DFT results

Compound & Symmetry & Case & Functional & Remark & Result \\
\hline
orthorhombic tantalum niobium carbide (Ta$_5$NbC$_6$) & Pmmm & +1.5% biaxial strain parallel to (001) & PET-MAD-S 1.6 (machine-learned potential) & - & E$_{strain}$ 7.090 meV per atom; avg. in-plane stress (+ = tension) 6.693 GPa \\
Ta2AsP & Imm2 & -3% biaxial strain in the (001) plane, other dimensions held & MACE-MPA-0 (machine-learned potential) & - & E$_{strain}$ 53.44 meV per atom; avg. in-plane stress (+ = tension) -18.96 GPa \\
YInN2 & C2/m & -2% uniaxial strain along [100] & DFT (PBEsol) & - & E$_{strain}$ 4.761 meV per atom; uniaxial stress σ (positive in tension) -5.553 GPa \\
Ga8SnGeO16 & P-1 & -1% biaxial strain in the (010) plane & MACE-MPA-0+D3(BJ) (machine-learned potential) & - & E$_{strain}$ 1.893 meV per atom; avg. in-plane stress (+ = tension) -2.659 GPa \\
T′-CuLa$_2$O$_4$ & I4/mmm & uniaxial strain ε = +2.4% along [110] & PET-OMat-S (machine-learned potential) & - & E$_{strain}$ 6.029 meV per atom; uniaxial stress σ (positive in tension) 5.542 GPa \\
triclinic lithium zinc titanium hydride (Li$_2$ZnTiH$_8$) & P$\bar{1}$ & uniaxial strain ε = -1.5% along [001] & DFT (PBEsol) & - & E$_{strain}$ 0.234 meV per atom; uniaxial stress σ (positive in tension) -0.397 GPa \\
rhombohedral scandium copper selenide (ScCu$_3$Se$_3$) & R$\bar{3}$ & -1.5% biaxial strain parallel to (0001) & PET-OMAD-S (machine-learned potential) & - & E$_{strain}$ 3.710 meV per atom; avg. in-plane stress (+ = tension) -2.289 GPa \\
tetragonal barium zirconium lead oxide (Ba$_2$ZrPbO$_6$) & P4/mmm & +3% biaxial strain parallel to (001) & DFT (PBE) & doubtful & E$_{strain}$ 21.28 meV per atom \\